Calculated properties

amorphous Hf64Zr24Mg12 oxide was studied in r2SCAN+rVV10 (remark: a learned potential made the glass), where its amorphous limit of thermal conductivity (Cahill–Pohl) at 300 K equals 0.98 W/m-K, its high-temperature amorphous limit of thermal conductivity (Cahill–Pohl) equals 1.1 W/m-K, its speed of sound (longitudinal) equals 5.11 km s⁻¹ and its transverse sound velocity v_t equals 2.68 km s⁻¹.
melt-quenched amorphous Zn0.46Mg0.28Hf0.21In0.05Ox was studied in r2SCAN+rVV10 (remark: a learned potential made the glass), where its amorphous limit of thermal conductivity (Cahill–Pohl) at 300 K equals 0.95 W/m-K, its high-temperature amorphous limit of thermal conductivity (Cahill–Pohl) equals 1.1 W/m-K, its speed of sound (longitudinal) equals 5.00 km s⁻¹ and its transverse sound velocity v_t equals 2.58 km s⁻¹.